Compound  System  Method  Remark  Result
adsorbate-free Au(111) surface  ordered monolayer of the amine C4H11N (R-NH2 → RNH2*, R = butyl)  BEEF-vdW on rev-vdW-DF2 geometries  this kind of calculation missed its lab check; without the herringbone reconstruction; at one density or more, not every molecule is bonded to the surface  packing density with the lowest energy per molecule among 3.92, 4.58 and 5.49 5.49 molecules/nm²
bare NiAl(110) surface  ordered monolayer of the phosphonic acid C4H11O3P (R-PO(OH)2 → RPO3* + H2, R = butyl)  BEEF-vdW on rev-vdW-DF2 geometries  this kind of calculation missed its lab check; at one density or more, the molecules pull a cation off the surface, and may etch it  coverage Γ with the lowest energy per adsorbed molecule (3.46 or 4.33) 3.46 molecules/nm²
bare hexagonal La2O3(0001)  ordered monolayer of the sulfonic acid C6H6O3S (R-SO3H → RSO3* + H*, R = phenyl, H* on a surface anion)  rev-vdW-DF2  this kind of calculation missed its lab check; at one density or more, includes a rearrangement of the surface  packing density with the lowest energy per molecule among 2.99, 3.74 and 4.99 3.74 molecules/nm²
bare RuAl(110)  ordered monolayer of the phosphonic acid C11H26NO3P (R-PO(OH)2 → RPO3H* + ½ H2, R = 11-aminoundecyl)  rev-vdW-DF2  this kind of calculation missed its lab check; r2SCAN+rVV10's magnetism here may be an artefact  coverage Γ with the lowest energy per adsorbed molecule (3.19 or 3.99) 3.19 molecules/nm²
bare tetragonal SrTiO3(001), TiO2-ended  ordered monolayer of the sulfonic acid C18H38O3S (R-SO3H → RSO3* + H*, R = octadecyl, H* on a surface anion)  BEEF-vdW on rev-vdW-DF2 geometries  this kind of calculation missed its lab check  packing density with the lowest energy per molecule among 2.2, 3.3 and 4.95 3.30 molecules/nm²
4H-SiC(0001):OH, with a 1:1 ratio of OH to top-layer Si atoms  ordered monolayer of the aminosilane C16H37NSi (O-H* + R-SiMe2(NMe2) → O-SiMe2R* + HNMe2, R = dodecyl)  optB88-vdW on rev-vdW-DF2 geometries  this kind of calculation missed its lab check; on the hexagonally stacked one of this polytype's two terraces; at one density or more, the reference surface relaxed to a lower form  packing density with the lowest energy per molecule among 2.04, 2.44 and 3.05 2.04 molecules/nm²
adsorbate-free Ru(0001) surface  ordered monolayer of the carboxylic acid C12H25NO2 (R-COOH → RCOO* + ½ H2, R = 11-aminoundecyl)  BEEF-vdW on rev-vdW-DF2 geometries  this kind of calculation missed its lab check  packing density with the lowest energy per molecule among 3.97, 4.54 and 5.29 5.29 molecules/nm²
bare (0001) surface of θ-TaN ending in an Ta layer  ordered monolayer of the carboxylic acid C11H5F17O2 (R-COOH → RCOO* + ½ H2, R = 1H,1H,2H,2H-perfluorodecyl)  r2SCAN+rVV10 on rev-vdW-DF2 geometries  this kind of calculation missed its lab check; at one density or more, a carboxylate has bent over, and binds through its carbon too  packing density with the lowest energy per molecule among 2.69, 3.36 and 3.84 2.69 molecules/nm²
uncovered (101̄0) surface of hexagonal wurtzite-type ZnO  ordered monolayer of the sulfonic acid C4H10O3S (R-SO3H → RSO3* + H*, R = butyl, H* on a surface anion)  optB88-vdW on rev-vdW-DF2 geometries  this kind of calculation missed its lab check  packing density with the lowest energy per molecule among 2.39, 2.98 and 3.98 2.98 molecules/nm²
hydroxylated rutile SnO2(110), with 4.7 terminal OH and 4.7 bridging OH per nm²  ordered monolayer of the aminosilane C16H37NSi (O-H* + R-SiMe2(NMe2) → O-SiMe2R* + HNMe2, R = dodecyl)  rev-vdW-DF2  this kind of calculation missed its lab check; sensitive to the slab's thickness  coverage Γ with the lowest energy per adsorbed molecule (2.33 or 3.11) 2.33 molecules/nm²